compound, space group, theory, result
Sc4Mg3Co2, P2/m, r2SCAN meta-GGA, Sc 3d PDOS at EF (states/eV/Sc atom) 0.97; Co 3d PDOS at EF (states/eV/Co atom) 0.30
monoclinic Hg3S2SeTl6, C2/m, r²SCAN+rVV10, Hg 5d PDOS at EF (states/eV/Hg atom) 0.002; Tl 6s PDOS at EF (states/eV/Tl atom) 0.061; Tl 6p PDOS at EF (states/eV/Tl atom) 0.17; Se 4p PDOS at EF (states/eV/Se atom) 0.13; S 3p PDOS at EF (states/eV/S atom) 0.15